crystal & case & functional & remark & min(apc, bpc, cpc) [Å] & second-longest pseudocubic lattice parameter [Å] & longest cell edge in the pseudocubic setting [Å] \\
\hline
Mn-substituted m-phase ZrO2 (P21/c) with a Mn cation fraction of 6.25% and a compensating O-vacancy fraction of 3.12% & stress-free, one quasi-random Zr30Mn2O62 cell & DFT (r2SCAN) & not checked against measurements & 5.161 & 5.217 & 5.328 \\
m-ZrO2 (space group P21/c) with substitutional Nb at 6.25% of cation sites and N at 3.12% of anion sites & stress-free, one quasi-random Zr30Nb2O62N2 cell & DFT (LDA) & not checked against measurements & 5.078 & 5.167 & 5.245 \\
non-polar orthorhombic (Pbcn) HfO2 with Sr on 6.25% of the cation sites and compensating vacancies on 3.12% of the O sites, with the dopants filling adjacent cation planes in turn, normal to the polar phase's b axis & stress-free, Hf30Sr2O62 cell & r2SCAN+rVV10 & not checked against measurements & 4.970 & 5.211 & 5.642 \\
tetragonal (P42/nmc) phase of HfO2 with cation-site Nb on 3.12% of cation sites and anion-site N on 1.56% of anion sites & stress-free, one quasi-random Hf31NbO63N cell & hybrid DFT (HSE06) & not checked against measurements; the tetragonal cell is distorted, and is tetragonal only on average & 5.068 & 5.089 & 5.207 \\